Simulation summary

- MnCrVTi (P4mm), W dopant on a Mn site (W_Mn), 1 in 8: r²SCAN+rVV10 density of electronic states g(E) within roughly 0.4 eV on either side of the Fermi level 1.119 states/eV per atom
- NbHf3N4 (R-3m): GGA-PBEsol (remark: doubtful) density of electronic states g(E) within roughly 0.4 eV on either side of the Fermi level 0.335 states/eV per atom
- Zr5P2Se4 (C2/m), neutral P antisite on the Zr site (P_Zr) (site 3 of 3), 33-atom cell: r²SCAN density of electronic states g(E) within roughly 0.4 eV on either side of the Fermi level 0.328 states/eV per atom
- Mn5Si3-type Zr5Si3 (P63/mcm), Ag substituting for Zr (8-fold site), 1 in 20: HSE density of electronic states g(E) within roughly 0.4 eV on either side of the Fermi level 0.403 states/eV per atom
- RhBi2 (P21/c): r²SCAN density of electronic states g(E) within roughly 0.4 eV on either side of the Fermi level 0.311 states/eV per atom
- MgCuSnS4 (Imma): GGA-PBEsol density of electronic states g(E) within roughly 0.4 eV on either side of the Fermi level 0.631 states/eV per atom
- Ga3FeLa3Ge2 (P31m): HSE density of electronic states g(E) within roughly 0.4 eV on either side of the Fermi level 0.317 states/eV per atom
- WC-type ZrSe (P-6m2): r²SCAN+rVV10 density of electronic states g(E) within roughly 0.4 eV on either side of the Fermi level 0.144 states/eV per atom
- PtTaSi (F-43m): GGA-PBEsol density of electronic states g(E) within roughly 0.4 eV on either side of the Fermi level 1.014 states/eV per atom
- InPt4Ni3 (Pmmm): OFR2 density of electronic states g(E) within roughly 0.4 eV on either side of the Fermi level 1.066 states/eV per atom, spin polarisation near the Fermi level -44.20 %, highest spin moment of any atom 0.799 Bohr magnetons
- CeCu2In (Fm-3m): BEEF-vdW density of electronic states g(E) within roughly 0.4 eV on either side of the Fermi level 1.791 states/eV per atom, spin polarisation near the Fermi level 54.78 %, highest spin moment of any atom 0.613 Bohr magnetons [measured: ordered moment = 0.1 μB (for Ce)]
- PtTiBa (P4/nmm), Ag dopant on a Pt site (Ag_Pt), 1 in 8: MS0 density of electronic states g(E) within roughly 0.4 eV on either side of the Fermi level 1.098 states/eV per atom
- Zr5N5O2 (C2/m), neutral vacancy on the N sublattice (V_N) (4-fold site), 36-atom cell: r²SCAN density of electronic states g(E) within roughly 0.4 eV on either side of the Fermi level 0.154 states/eV per atom
- Zr2Co (I4/mcm), Sc substituting for Zr, 1 in 16: r²SCAN density of electronic states g(E) within roughly 0.4 eV on either side of the Fermi level 1.020 states/eV per atom
- CuNiScMg (F-43m): LDA density of electronic states g(E) within roughly 0.4 eV on either side of the Fermi level 0.664 states/eV per atom
- CuMg4O5 (I4/mmm), Au dopant on a Cu site (Au_Cu), 1 in 5: GGA-PBEsol density of electronic states g(E) within roughly 0.4 eV on either side of the Fermi level 0.208 states/eV per atom, spin polarisation near the Fermi level -6.47 %, net spin magnetic moment per cell 0.737 Bohr magnetons, highest spin moment of any atom 0.128 Bohr magnetons
- Co8RhTi3 (P2/m): PBEsol+SOC density of electronic states g(E) within roughly 0.4 eV on either side of the Fermi level 1.228 states/eV per atom, highest spin moment of any atom 1.193 Bohr magnetons, maximum absolute local orbital moment 0.067 Bohr magnetons
- Pd6Ba2BAs (R-3m): HSE density of electronic states g(E) within roughly 0.4 eV on either side of the Fermi level 0.395 states/eV per atom
- Hf4PdGa (P4/mcc), Ag substituting for Pd, 1 in 4: HSE density of electronic states g(E) within roughly 0.4 eV on either side of the Fermi level 0.793 states/eV per atom
- Pd16Ta2Ti9 (Cm), close pair: HSE density of electronic states g(E) within roughly 0.4 eV on either side of the Fermi level 0.521 states/eV per atom
- Zr4Co7Ge3Si3 (R3m), neutral Co vacancy (6-fold site), 34-atom cell: LDA (remark: doubtful: the average over energy may be far from the value at the Fermi level itself, and can even change the other way) density of electronic states g(E) within roughly 0.4 eV on either side of the Fermi level 0.544 states/eV per atom
- Al5Mo (R-3c), In dopant on a Mo site (In_Mo), 1 in 8: GGA-PBEsol density of electronic states g(E) within roughly 0.4 eV on either side of the Fermi level 0.356 states/eV per atom
- Pt12WMg3 (P4/mmm), neutral vacancy on the Pt sublattice (V_Pt) (site 2 of 5), 32-atom cell: r²SCAN+SOC density of electronic states g(E) within roughly 0.4 eV on either side of the Fermi level 0.645 states/eV per atom
- Au2Y7Te2 (Imm2), Al dopant on an Au site (Al_Au), 1 in 6: HSE density of electronic states g(E) within roughly 0.4 eV on either side of the Fermi level 0.683 states/eV per atom